r2SCAN predicts that the C-O pair (C off-centre on a vacant Ni site and O off-centre on a vacant Ni site) in NiAl (Pm-3m) (CsCl type structure, 108-site supercell, 2.76 Å apart, on lattice sites 2.86 Å apart, sharing 2 host neighbours, C beside 1 Ni and 4 Al, O beside 4 Al and 1 Ni) has a closest O-Al contact of 1.97 Å and an off-centre shift of oxygen relative to its lattice site of 1.20 Å.